{"compound": "La2Rh4CuSb3", "space_group": "P-4m2, No. 115", "method": "r2SCAN", "mean atomic volume [Å³ per atom]": 21}
{"compound": "Zr2Ti3Ni4", "space_group": "P21/c", "method": "r2SCAN", "Drude plasma frequency [eV]": 1.73, "Fermi velocity vF (rms) [×10⁵ m/s]": 1.41, "ρλ [×10⁻¹⁶ Ω m²]": 25.5, "minimum plasma frequency [eV]": 1.69, "ωp,max [eV]": 1.78, "product of resistivity and electron mean free path along the most favourable axis [×10⁻¹⁶ Ω m²]": 24.0}